First-principles data

cobalt nickel silicide CoNiSi₂ in Pmn2₁, silicon-site antimony (site 2 of 2), ε_biaxial = -1.5%, strain plane (100) in the ordered-cell basis, Sb doping level 12.5% by PBEsol -> a-axis length 3.361 angstrom, b-axis lattice constant 5.088 angstrom, cell length c 5.634 angstrom, average distance from the dopant site to its 8 nearest neighbors 2.538 angstrom, relative change in volume per atom 4.242 %
In₃P₂Sb in Imm2, (010) surface plane, t_film = 19.4 Å by RPBE+D3 -> electron affinity χ 4.03 eV
ordered Ba₀.₅Ca₀.₅Mo₀.₅W₀.₅O₄ in I-4 by PET-OMat-S (machine-learned potential) -> arithmetic mean of the Voigt and Reuss shear moduli 23.83 GPa, VRH Young's modulus 63.31 GPa, elastic stiffness c11 103.9 GPa, elastic stiffness c12 45.96 GPa, elastic stiffness c13 42.49 GPa, elastic stiffness c33 86.21 GPa
HfSSe in P3m1, sheet, layer number N = 1 by PBE0@PBE -> theoretical energy band gap 2.23 eV
AlAs, (10-10) film, about 14 Å thick, with N for the outermost As by HSE06 -> ionisation energy 5.22 eV
intermetallic CoCuAl in F-43m, aluminum-site indium, 1 out of 8 by PBEsol (remark: doubtful) -> electronic density of states near the Fermi level (within about 0.4 eV) 1.098 states/eV per atom, spin polarisation in the vicinity of the Fermi level -2.04 %, net spin magnetisation per cell 0.209 Bohr magnetons, largest on-site spin moment 0.598 Bohr magnetons
ordered Mg₀.₄Zn₀.₆O in R3m, zinc-site cadmium (site 2 of 3), 1 out of 9 by PBE -> ΔE_sub 1.05 eV
intermetallic FeCo₂Pd in P4mm by PBE -> electronic density of states near the Fermi level (within about 0.2 eV) 0.864 states/eV per atom, Fermi-surface average of vF 3.345 10⁵ m/s, spin polarisation in the vicinity of the Fermi level -62.34 %, largest on-site spin moment 2.804 Bohr magnetons